crystal & symmetry & case & theory & result & experiment \\
\hline
molybdenum monoboride & I4₁/amd & +0.8% (100) biaxial strain & r2SCAN meta-GGA & lowest optical phonon at the zone centre (negative if imaginary) 158.4 cm⁻¹ & - \\
AgAlMg₂Se₄ & I4̄2m & +1.6% (001) biaxial strain & r2SCAN meta-GGA & lowest optical phonon at the zone centre (negative if imaginary) 48.20 cm⁻¹; mean electronic relative permittivity 5.050; long-wavelength refractive index (mean over directions) 2.247; birefringence (extraordinary less ordinary index) -0.072 & - \\
Ge₃Hg₄SiTe₄ & P3m1 & -0.75% (0001) biaxial strain & r2SCAN meta-GGA & lowest optical phonon at the zone centre (negative if imaginary) 35.42 cm⁻¹ & - \\
AgNi₅ & Cmmm & - & r2SCAN meta-GGA & lowest optical phonon at the zone centre (negative if imaginary) 134.5 cm⁻¹ & - \\
ilmenite-type MnNiO₃ & - & -3% (0001) biaxial strain, out-of-plane dimension fixed & r2SCAN meta-GGA & lowest optical phonon at the zone centre (negative if imaginary) 215.7 cm⁻¹ & - \\
Mg2Rh3In & Cmmm & -0.75% uniaxial strain along [100] & PET-OMat-S (machine-learned potential) & lowest optical phonon at the zone centre (negative if imaginary) 76.49 cm⁻¹ & - \\
Au₃GeSr₂ & R3̄m & -0.75% (0001) biaxial strain & r2SCAN meta-GGA & lowest optical phonon at the zone centre (negative if imaginary) 34.03 cm⁻¹ & - \\
MnO₆SnSr₂ & I4/m & -1.2% (001) biaxial strain & r2SCAN meta-GGA & lowest optical phonon at the zone centre (negative if imaginary) 86.00 cm⁻¹ & - \\
BaPt₂Zn₃ & P6/mmm & - & PET-MAD-S 1.6 (machine-learned potential) & lowest optical phonon at the zone centre (negative if imaginary) 71.01 cm⁻¹ & - \\
GaMo₂Ni & F4̄3m & same cell size and shape as Fe₂NiGa & r2SCAN meta-GGA & lowest optical phonon at the zone centre (negative if imaginary) 242.5 cm⁻¹ & - \\
AlAsO₆Sr₂ & Fm3̄m & - & DFT (PBEsol) & lowest optical phonon at the zone centre (negative if imaginary) 94.43 cm⁻¹; mean electronic relative permittivity 4.189; long-wavelength refractive index (mean over directions) 2.047; birefringence (extraordinary less ordinary index) 0.000 & - \\
AsBaBrMg & P4/nmm & +1% (110) biaxial strain & HSE06 hybrid DFT & lowest optical phonon at the zone centre (negative if imaginary) 35.61 cm⁻¹ & - \\
Co3Ga2Ge & Cmmm & - & MACE-MPA-0 (machine-learned potential) & lowest optical phonon at the zone centre (negative if imaginary) 104.1 cm⁻¹ & - \\
Be₃HgTe₄ & Amm2 & - & HSE06 hybrid DFT & lowest optical phonon at the zone centre (negative if imaginary) 31.81 cm⁻¹ & - \\
AuNb₅ & P4/mmm & - & DFT (PBEsol) & lowest optical phonon at the zone centre (negative if imaginary) 62.52 cm⁻¹ & - \\
Ti4WC4 & I4/m & - & r2SCAN meta-GGA & lowest optical phonon at the zone centre (negative if imaginary) 159.1 cm⁻¹ & - \\
AlBr₂I & P1̄ & at 2 GPa & HSE06+D3 & lowest optical phonon at the zone centre (negative if imaginary) 36.88 cm⁻¹ & - \\
Na2HgSiTe4 & I-42m & - & DFT (PBEsol) & lowest optical phonon at the zone centre (negative if imaginary) 23.09 cm⁻¹ & - \\
BrNa₂O₆Sc & R3̄ & - & HSE06 hybrid DFT & lowest optical phonon at the zone centre (negative if imaginary) 73.05 cm⁻¹ & - \\
rocksalt gallium monotelluride & Fm3̄m & +2.25% (001) biaxial strain, out-of-plane dimension fixed & DFT (PBEsol) & lowest optical phonon at the zone centre (negative if imaginary) 59.26 cm⁻¹ & - \\
W2CuAl & Pmmm & - & DFT (PBEsol) & lowest optical phonon at the zone centre (negative if imaginary) -36.86 cm⁻¹ & - \\
Zn2BiSbO6 & R-3 & - & DFT (PBEsol) & lowest optical phonon at the zone centre (negative if imaginary) 31.86 cm⁻¹; mean electronic relative permittivity 5.224; long-wavelength refractive index (mean over directions) 2.286; birefringence (extraordinary less ordinary index) 0.107 & - \\
AlIn₄P₃Sb₂ & Imm2 & at 2 GPa & DFT (PBEsol) & lowest optical phonon at the zone centre (negative if imaginary) 25.50 cm⁻¹ & - \\
C₂GeSi₅ & Amm2 & same cell size and shape as SnSi₅C₂ & r2SCAN meta-GGA & lowest optical phonon at the zone centre (negative if imaginary) 80.59 cm⁻¹ & - \\
BaLaNi2Sb2 & P-3m1 & - & HSE06 hybrid DFT & lowest optical phonon at the zone centre (negative if imaginary) 69.91 cm⁻¹ & - \\
Fr5CuO2Po & P4/mmm & - & r2SCAN meta-GGA & lowest optical phonon at the zone centre (negative if imaginary) 26.44 cm⁻¹ & - \\
Al₄S₂SeTe & R3m & at 1 GPa & HSE06+D3(BJ) & lowest optical phonon at the zone centre (negative if imaginary) 30.55 cm⁻¹ & - \\
AlGaSc & P6₃/mmc & - & PET-OMat-S (machine-learned potential) & lowest optical phonon at the zone centre (negative if imaginary) 55.52 cm⁻¹ & - \\
Ag₂LiO₆Pd₃ & P2/m & - & r2SCAN meta-GGA & lowest optical phonon at the zone centre (negative if imaginary) 100.6 cm⁻¹ & - \\
baddeleyite titanium(IV) oxide & - & under +1.5% shear between [100] and [010] & DFT (PBEsol) & lowest optical phonon at the zone centre (negative if imaginary) 136.5 cm⁻¹; mean electronic relative permittivity 7.638; long-wavelength refractive index (mean over directions) 2.764 & unstrained TiO2 (phase not stated): refractive index 2.7; unstrained TiO2 (rutile, P42/mnm): electronic permittivity 7.3 (square of refractive index) \\
AsCaCs & P4/nmm & - & BEEF-vdW & lowest optical phonon at the zone centre (negative if imaginary) 42.76 cm⁻¹ & - \\
cubic Laves phase Ir₂La & - & - & r2SCAN meta-GGA & lowest optical phonon at the zone centre (negative if imaginary) 58.22 cm⁻¹ & - \\